First-principles data

YAu₂Zn₂Ga₂ (space group #166)
functional: r²SCAN
resistivity times mean free path along worst axis: 19.6 ×10⁻¹⁶ Ω m²

GeTe2 (space group C2/c)
functional: r2SCAN+rVV10
resistivity times mean free path along worst axis: 354 ×10⁻¹⁶ Ω m²